First-principles data

Q: What does LAK on r2SCAN geometries give for an O atom (bonded to 1 In, 1 Ga and 1 Zn; 3.47 Å from the defect) at an O vacancy holding two H (charge +2; as one H on metal and a hydroxyl; the missing O was bonded to 1 In, 1 Ga and 1 Zn; nearest metals Ga at 1.6 Å, Zn at 2.0 Å, Zn at 3.0 Å, In at 3.0 Å and In at 3.6 Å) in low-density amorphous InGaZnO4 (5.24 g/cm³) (remark: such values missed their lab check; a learned potential made the glass)?
A: The quadrupole coupling C_Q of ¹⁷O is 4.87 MHz.